Calculated properties

Calculations on orthorhombic Ni10PdCo (Imm2) with DFT (r2SCAN) yield a lattice constant a of 2.502 Å, a lattice constant b of 8.182 Å and a lattice constant c of 12.86 Å.